Computed values

Formula	Space group	Case	Functional	Formation energy [eV]
Cu2HgSnTe2Se2	C2	neutral vacancy on the copper sublattice, Cu-rich	r2SCAN+rVV10	0.35
YPtGa3	Pnma	neutral vacancy on the yttrium sublattice, Y-rich	r²SCAN	3.22
KAuCd2	R3m	neutral vacancy on the cadmium sublattice, Cd-rich	r²SCAN	0.54
CaMg2N2	P-3m1	neutral Ca vacancy, Ca-rich	r²SCAN	5.40
NiGe(BO3)2	R-3	neutral vacancy on the oxygen sublattice, O-rich	r2SCAN+U	6.82
Nb3GaN	Cmcm	neutral vacancy on the nitrogen sublattice, N-rich	r²SCAN	3.08
Ce3B2N4	Immm	neutral N vacancy, N-rich	r²SCAN	3.57
KAgP2O6	P21/c	neutral O vacancy, O-rich	HSE06	3.62
K2TeS3	P21/c	neutral S vacancy, S-rich	r²SCAN	0.91
MgGa2SnN4	Pmn21	neutral N vacancy, N-rich	r²SCAN	2.52
Sc6SiS4	Cmcm	neutral S vacancy, S-rich	r²SCAN	4.42
CsZnP	P63/mmc	neutral Zn vacancy, Zn-rich	r²SCAN	2.69